According to r²SCAN, hydrogen interstitial defect in amorphous In-Ga-Zn oxide of metal composition In:Ga:Zn = 1:1:4 (charge -1, H coordinated by 2 Zn (1.66 Å, 1.83 Å), nearest-neighbour O of H at 2.44 Å) (remark: a learned potential made the glass; this method's wavenumbers just missed their lab check) has a highest harmonic wavenumber of H of 1468 cm-1 and a net Bader charge of H of -0.44 e. According to HSE06 on r2SCAN+rVV10 geometries, Yb dopant on the Ga sublattice at the (10-10)-plane 180° domain wall in wurtzite GaN (zigzag IDB* wall, defect charge q = 0, A_wall = 99 Å² per defect, flat-wall switching path) (remark: not checked against measurements) has an activation energy for the domain wall to step through the defect (easier direction) of 3.371 eV, an activation energy of the single wall step that crosses the defect, taken in the harder direction of 3.541 eV, an overall barrier to wall passage through the defect, lower-barrier direction of 3.530 eV, a highest overall energy barrier for domain-wall motion past the defect in the harder direction of 3.550 eV and a total barrier to moving the same area of domain wall with no defect present of 3.425 eV. According to LAK on r2SCAN geometries, InGaZnO4 (R3m) with W on 11.1% of the Ga sites (1.4×10²¹ cm⁻³) (crystal with Ga and Zn in separate layers, periodic array of neutral dopants, at the undoped r2SCAN lattice, site symmetry m, no spin-orbit coupling) (remark: not checked against measurements; another form is close in energy, and other methods may prefer it) has a Fermi level referenced to the CBM in the charged, jellium-compensated undoped cell with as many conduction electrons of 1.312 eV. According to r2SCAN+rVV10, a gain peak (mostly the rock of CH3 bonded to N) in the infrared difference spectrum (after less before, reacting groups only, field normal to the surface, 20 cm-1 line width) of the step O-H* + SiMe2(NMe2)2 → O-SiMe2(NMe2)* + HNMe2 on hydroxylated α-Al2O3(0001) surface with 15.3 bridging OH groups per nm² (lateral cell size 1.4 nm²) (remark: such values missed their lab check in r2SCAN+rVV10; the product may have lower forms) has an ω_harm of 1293 cm-1. At the r2SCAN with half a core hole level, the mean spectrum of 8 random O atoms in amorphous oxide with a metal composition of In:Ga:Zn = 1:1:2 (pristine structure from quench run 1, 1 eV line broadening, absolute energy scale set by the measured peak of ZnO) (remark: not checked against measurements; a learned potential made the glass) shows an O K-edge peak absorption cross section (single peak) of 0.95 Mb. According to rev-vdW-DF2//r2SCAN+rVV10, H2 adsorbed on a full inhibitor layer of butanal (bound by butanal → C4H7O* + ½ H2; 4.0 per nm²) on W(110) (clean surface) (lateral cell area: 1.48 nm²) (remark: r2SCAN+rVV10 missed its lab check on layers' densities and losses) has an E_ads of the molecule (negative = bound) of -0.05 eV. According to ωB97M-V/C-PCM//B3LYP-D4, the breaking of the Si-O bond in a cluster model of SiO2, SiF3-OSi(OH)2F, on reaction with HF in the aqueous phase (1 M etchant, 3 more waters treated explicitly, associative channel) (remark: this method missed its lab check) has a relative Gibbs energy of the pre-reactive complex (25 °C, separated reactants as zero) of 20.4 kJ mol⁻¹, a relative Gibbs energy of TS1 (Si-F bond forming and H transfer, 25 °C, separated reactants taken as zero) of 31.2 kJ mol⁻¹, a Gibbs free energy at 25 °C of adduct intermediate Int1 referenced to the infinitely separated reactants of 8.7 kJ mol⁻¹, a ΔG(separated reactants → TS2) for Si–O bond formation with transfer of H at 25 °C of 29.2 kJ mol⁻¹, a free energy of intermediate 2 (an adduct) with respect to the isolated reactants at 25 °C of 17.9 kJ mol⁻¹ and an Int3 adduct free energy vs. free reactants (25 °C) of 6.8 kJ mol⁻¹. At the r2SCAN+rVV10 level, the band of the bend of SiH bonded to three Si (4 modes per cell) at the reacting site after the step SiH3Cl(g) → SiH3* + Cl* (at two bonded surface atoms (bare Si and bare Si)) on H/Si(110) (H-capped everywhere but the reacting site) (lateral cell size 1.3 nm²) (remark: not checked against measurements; this method's intensities are noisy on Si and Ge, and weak ones by twofold or more; the product may have lower forms) shows an IIR per cell (E ⊥ surface) of 2.0 km/mol. At the r²SCAN level, a tin–oxygen defect pair (Sn_Si–O_i) in alpha-quartz silica (No. 154) (defect charge +2, C1 point symmetry) shows an O–O bond length at the defect of 1.225 Å and a net integrated spin magnetization of 2 μB. At the scalar-relativistic MP2 level, the isolated neutral Kr–Pb diatomic system (lowest state found, classical two-body scattering using the repulsive portion of V(R), COM collision energy) (remark: not checked against measurements) shows a transport cross-section σtr at E = 100 eV of 5.64 Å², a transport cross-section σtr at E = 300 eV of 3.53 Å², a transport cross-section σtr at E = 1000 eV of 2.00 Å² and a transport cross-section σtr at E = 3000 eV of 1.09 Å². At the HSE06 level, an O vacancy next to 2 substitutional N on 2 neighboring O sites, near the interface of amorphous Al2O3 on amorphous InGaZn4O7 (0.2 Å into the a-Al2O3 from interface 1) (remark: one site in one model) shows a net spin magnetic moment in charge state 0 of 0.00 μB. According to r²SCAN, an O atom (bonded to 1 In and 2 Zn; 2.69 Å from the defect) at interstitial H (charge -1; as a hydroxyl; nearest metals Zn at 2.6 Å, In at 2.7 Å, In at 2.7 Å, Zn at 2.9 Å and In at 2.9 Å) in amorphous oxide with a metal composition of In:Ga:Zn = 2:1:2 (remark: such values missed their lab check; a learned potential made the glass; it may ionize in a larger cell; metals trap two of the electrons, and in HSE06 such forms are almost never as stable as charge +1) has an electric quadrupole coupling constant C_Q of the O-17 nucleus of 3.58 MHz and an EFG asymmetry parameter η of 0.71. According to LAK + Boltzmann transport with a constant mean free path, orthorhombic YRhSi (No. 62) (r²SCAN geometry, b < a < c setting) (remark: not checked against measurements) has an orbital MR (B ⊥ I, Bλ = 100 T nm, three-axis average) of 0.49 %, an orbital MR (B ⊥ I, Bλ = 1000 T nm, three-axis average) of 20 %, a longitudinal Lorentz-force magnetoresistance Δρ/ρ0 (three-axis mean, B × mean free path = 100 T nm) of 0.23 % and a longitudinal Lorentz-force magnetoresistance Δρ/ρ0 (three-axis mean, B × mean free path = 1000 T nm) of 9.2 %. At the ωB97M-V/SMD//B3LYP-D4 with no outer waters level, the aqueous equilibrium [Co(H2O)6]²⁺ + C3H6NO3⁻ ⇌ [Co(C3H6NO3)(H2O)4]⁺ + 2 H2O (ligand, in any protonation state: L-serinate) (remark: this method missed its lab check; the method's mean absolute error on like measurements is 8.1 log units) shows a log K for binding at 25 °C of 13.1 and a ΔG°_rxn(25 °C) of -74.7 kJ mol⁻¹. At the r²SCAN level, an O atom (bonded to 4 In; 2.73 Å from the defect) at an O vacancy (charge 0; the missing O was bonded to 3 In and 1 Zn; nearest metals Zn at 1.8 Å, In at 1.9 Å, In at 2.1 Å, In at 2.2 Å and In at 3.6 Å) in amorphous oxide with a metal composition of In:Ga:Zn = 2:1:1 (remark: such values missed their lab check; a learned potential made the glass; includes a lasting rearrangement of the glass) shows an electric quadrupole coupling constant C_Q of the O-17 nucleus of 4.18 MHz and an EFG asymmetry parameter η of 0.88. According to r²SCAN, InGaZnO4 (R3m) with Sn on 4% of the Ga sites (4.9×10²⁰ cm⁻³) (crystal with Ga and Zn in separate layers, periodic array of neutral dopants, at the undoped r2SCAN lattice, no spin-orbit coupling) (remark: the same calculation in HSE06 missed its lab check) has a c-axis optical effective mass of the undoped host at the same electron density in the rigid-band approximation of 0.355 mₑ and an optical mass tensor component normal to c for undoped host bands rigidly filled to the same electron density of 0.354 mₑ. At the ωB97X-D3(BJ) level, gaseous TiFCl3⁺ (doublet, cation of: trichlorofluorotitanium) shows a ZPE of 0.179 eV, a lowest vibrational frequency in the harmonic approximation of 89 cm-1 and a highest harmonic frequency ω_max of 862 cm-1. At the HISS level, O-deficient site (V_O) with added N close to the a-HfO2/a-In3GaZn2O8 interface (0.5 Å into the a-In3GaZn2O8 from interface 1) (remark: one site in one model; a lower structure may be missing; includes a wider rearrangement of the stack; not checked against measurements) shows a N binding energy at fixed charge state q = +2 (free-atom reference, positive = bound) of 2.88 eV, a N binding energy with EF at the valence band edge of a-In3GaZn2O8 (free-atom reference, positive = bound) of 6.68 eV and a N binding energy with EF at midgap of a-In3GaZn2O8 (free-atom reference, positive = bound) of 3.49 eV. According to LAK on r2SCAN geometries, an O atom (of a hydroxyl; neighbours Ga at 1.86 Å (which has 5 O), In at 2.14 Å (6 O), In at 2.61 Å (4 O); H at 1.006 Å; 1.01 Å from the defect) at interstitial H (charge -1; as a hydroxyl; nearest metals Ga at 2.3 Å, In at 2.4 Å, Ga at 2.6 Å, Zn at 2.6 Å and In at 2.6 Å) in amorphous oxide with a metal composition of In:Ga:Zn = 1:2:1 (remark: such values missed their lab check; a learned potential made the glass; metals trap two of the electrons, and in HSE06 such forms are almost never as stable as charge +1; includes a lasting rearrangement of the glass) has an electric quadrupole coupling constant C_Q of the O-17 nucleus of 4.33 MHz and an EFG asymmetry parameter η of 0.81. According to a collision-limit estimate on ωB97M-V//PBE0-D3(BJ), the gas-phase reaction ZrCl3I → ZrCl2I + Cl (remark: not checked against measurements) has a common logarithm of an upper bound on the high-pressure-limit rate constant in s⁻¹ at 200 °C of -34.7, a common logarithm of an upper bound on the high-pressure-limit rate constant in s⁻¹ at 300 °C of -25.6 and a common logarithm of an upper bound on the high-pressure-limit rate constant in s⁻¹ at 400 °C of -19.3. According to r²SCAN, wurtzite Al0.75Sc0.25N containing 8.33 at.% yttrium relative to total cations ((0001) film, +2% biaxial strain, one Al32Sc12Y4N48 SQS, single-domain) (remark: not checked against measurements) has an elastic stiffness C11 of 274 GPa, an elastic stiffness C12 of 129 GPa, an elastic stiffness C13 of 122 GPa, an elastic stiffness C33 of 190 GPa and an elastic stiffness C44 of 109 GPa. According to ωB97M-V//ωB97X-D3(BJ), gaseous Ga(MeCp)Me (name: methyl(methylcyclopentadienyl)gallium) has a Ga 4s AO contribution to the excess-electron MO (rearranged anion) of 35 %, a Ga 4p AO contribution to the excess-electron MO (rearranged anion) of 27 %, a C 2p AO contribution to the excess-electron MO (rearranged anion) of 26 %, a C 2s AO contribution to the excess-electron MO (rearranged anion) of 4 %, a fraction of the rearranged anion's excess-electron orbital lying outside the occupied free-atom shells of 4 % and a r_rms of the excess-electron orbital (rearranged anion) of 2.0 Å. According to r²SCAN, diffusion of the Co self-interstitial along the Σ3 (112)[1-10] symmetric tilt grain boundary in fluorite CoSi2 (remark: not checked against measurements; not relaxed in its magnetic state) has a point-defect segregation energy from bulk CoSi2 (negative if exothermic) of -0.27 eV. According to ωB97M-V//ωB97X-D3(BJ), the gas-phase dissociative electron attachment e⁻ + SnCl3(OMe) → SnCl2(OMe) + Cl⁻ (remark: not checked against measurements) has a 0 K thermochemical threshold energy of 0.01 eV.